Calculated properties

Calculations on SiH2I2 adsorbed on Si-terminated Mo3Si(110) precovered with 17.0 O per nm² (1.35 nm² cell) with rev-vdW-DF2 (remark: the surface itself rearranges; the layer rearranges into a lower form than its reference; it may split as it lands; the layer has a lower arrangement that the search missed; the search may have missed a lower arrangement of the layer; may include a further rebuilding of the surface) yield a nearest surface Si distance from adsorbate I of 2.57 Å, a longest I–Si bond in the adsorbed species of 2.60 Å and a Si–H bond distance in the adsorbate of 1.48 Å.